optB88-vdW predicts that ZrWC₂ (zirconium tungsten carbide) in P6̄m2 has a D(E) averaged from about 0.2 eV below to about 0.2 eV above E_F of 0.178 states/eV per atom and a Fermi-surface average of v_F of 4.902 10⁵ m/s. When unstrained PbSe (NaCl type, Fm-3m) is measured, the zone-centre TO phonon is 44 cm⁻¹ (77 K). DFT (PBEsol) gives B1 PbSe (-2.4% biaxial strain in the (001) plane) (remark: without LO-TO splitting) a highest phonon wavenumber at q = 0 (without LO–TO splitting) of 83 cm-1.